Computed values

## Cs2Pb2Si4O11 (space group C2)
r2SCAN with spin-orbit coupling results
Rashba coefficient of the conduction edge in r2SCAN: 0.03 eV Å
valley splitting of the valence edge in r2SCAN: 0.000 meV

## NaAuTe (space group Cmcm)
r²SCAN results
electronic permittivity: 6.29
lowest optical vibration at Γ: -20 cm⁻¹
highest vibration at Γ, with the longitudinal shift: 194 cm⁻¹

## La2Th (space group P-3m1)
LDA results
repulsion by spin fluctuations μₛ: 0.30

## HgNbO3 (space group I4122)
HSE06 results
calculated band gap: 3.94 eV